DFT results

| formula | symmetry | system | functional | result |
|---|---|---|---|---|
| FeRh3Bi12 | R-3 | double counting: fixed, bands: pbesol, kelvin: 600 | PBEsol+DMFT at 600 K with a fixed double counting, paramagnetic | paramagnetic DMFT band gap 0.0 eV; m*/m_DFT from DMFT 1.67; γ_DMFT per f.u. 41.0 mJ/(mol K²); max. long-lived local moment mz (DMFT, PM phase) 1.17 μB; maximum root-mean-square z component of the instantaneous local moment in DMFT 1.97 μB |
| TaVFe2SnSb | P-4m2 | double counting: fixed, bands: r2scan, kelvin: 600 | r2SCAN+DMFT at 600 K with a fixed double counting, paramagnetic | paramagnetic DMFT band gap 0.0 eV; max. long-lived local moment mz (DMFT, PM phase) 0.51 μB; maximum root-mean-square z component of the instantaneous local moment in DMFT 1.85 μB |